iron monoaluminide (FeAl) [Imma, no. 74], (110) face, 9.6 Å thick film by HSE06 => magnetization M 1.3 Bohr magnetons per atom